Q: What does DFT-PBEsol give for a neutral Al vacancy (next to 12 Al, 1 Ca and 1 Rh) in CaRhAl11 (space group P-1) (26-atom cell)?
A: The density of states within about 0.4 eV of the Fermi level is 0.380 states/eV per atom.

Q: What does HISS give for full-Heusler MnCo2Al?
A: The density of states within about 0.4 eV of the Fermi level is 0.571 states/eV per atom, the spin polarisation near the Fermi level is -58.57 % and the largest spin moment on one atom is 3.672 μB.

Q: What does DFT-r2SCAN give for a neutral sulfur vacancy defect (site 2 of 5) in Ti2Pt3S5Se5 (space group P3m1, no. 156) (periodic cell with 45 atoms)?
A: The density of states within about 0.4 eV of the Fermi level is 0.289 states/eV per atom.

Task: estimate the DFT-HSE06 result for Zr2GaN (space group P63/mmc, no. 194).
Answer: density of states within about 0.4 eV of the Fermi level 0.294 states/eV per atom

Q: What does DFT-r2SCAN give for manganese incorporated on the nickel sublattice in Ru3NiAl4 (space group I4/mmm, no. 139) (1/4 substitution)?
A: The density of states within about 0.4 eV of the Fermi level is 0.415 states/eV per atom, the spin polarisation near the Fermi level is -7.81 %, the net spin moment of the cell is 3.69 μB and the largest spin moment on one atom is 3.377 μB.

Q: What does DFT-HSE06 give for a neutral scandium vacancy defect (10-fold site) in Sc8AgGa2 (space group C2/m, no. 12) (periodic cell with 33 atoms)?
A: The density of states within about 0.4 eV of the Fermi level is 0.783 states/eV per atom.

Task: estimate the TM result for a neutral Fe-on-Au antisite in Sc2FeAu (space group P4/mmm) (32-atom cell) (remark: doubtful: the cells may be in different spin or electronic states, so their differences needn't come from the stated change).
Answer: density of states within about 0.4 eV of the Fermi level 0.710 states/eV per atom, spin polarisation near the Fermi level -16.61 %, net spin moment of the cell 3.771 μB and largest spin moment on one atom 2.121 μB

Task: estimate the r2SCAN+SOC result for tungsten incorporated on the aluminum sublattice in B2 RuAl (space group Pm-3m, no. 221) (1/16 substitution).
Answer: density of states within about 0.4 eV of the Fermi level 0.668 states/eV per atom

Q: What does DFT-HSE06 give for manganese incorporated on the zirconium sublattice (next to 4 Hf and 8 Zr) in MgHfZr6 (space group P4/mmm, no. 123) (1/24 substitution)?
A: The density of states within about 0.4 eV of the Fermi level is 0.900 states/eV per atom, the spin polarisation near the Fermi level is 1.06 % and the largest spin moment on one atom is 4.479 μB.

Q: What does DFT-r2SCAN give for gallium incorporated on the germanium sublattice in Mn2Ni3Ge (space group R-3m, no. 166) (1/4 substitution)?
A: The density of states within about 0.4 eV of the Fermi level is 0.531 states/eV per atom, the spin polarisation near the Fermi level is -20.55 %, the net spin moment of the cell is 36.04 μB and the largest spin moment on one atom is 4.024 μB.

Task: estimate the mBEEF result for ScZr2Zn3 (space group P4/mmm, no. 123).
Answer: density of states within about 0.4 eV of the Fermi level 0.720 states/eV per atom

Task: estimate the DFT-PBEsol result for ordered Sc2AgIn0.5Al0.5 (space group R-3m, no. 166).
Answer: density of states within about 0.4 eV of the Fermi level 0.862 states/eV per atom

Q: What does DFT-PBEsol give for a neutral bismuth interstitial in Ir2BiO6 (space group P-31m, no. 162) (periodic cell with 27 atoms) (remark: not the ground state)?
A: The density of states within about 0.4 eV of the Fermi level is 0.575 states/eV per atom, the spin polarisation near the Fermi level is -7.45 %, the net spin moment of the cell is 2.034 μB and the largest spin moment on one atom is 0.272 μB.

Task: estimate the HSEsol result for a neutral scandium antisite on the indium site (9-fold site) in Sc3Pd2In4 (space group P-6, no. 174) (periodic cell with 27 atoms).
Answer: density of states within about 0.4 eV of the Fermi level 0.379 states/eV per atom

Task: estimate the DFT-HSE06 result for Ag2Cu (space group P4/mmm, no. 123).
Answer: density of states within about 0.4 eV of the Fermi level 0.221 states/eV per atom

Q: What does GFN1-xTB (tight binding) give for a neutral selenium antisite on the sulfur site in TiPt2S2Se4 (space group P-3m1, no. 164) (periodic cell with 36 atoms) (remark: doubtful: it relaxed to a cell whose proportions differ from the given one's by over 8%)?
A: The density of states within about 0.4 eV of the Fermi level is 1.010 states/eV per atom.